First-principles data

formula & system & theory & remark & change in E$_{ads}$ with respect to the pristine surface (positive = less strongly bound) [eV] \\
\hline
Pt(CH$_{2}$CHCH$_{2}$)$_{2}$ adsorbed on Si-terminated PtSi(011) (axes b < a < c) precovered with 17.7 Pt per nm² & in-plane cell area 1.58 nm² & rev-vdW-DF2 & this method missed its lab check on clean surfaces; the surface itself rearranges; it binds differently on the clean surface & 0.53 \\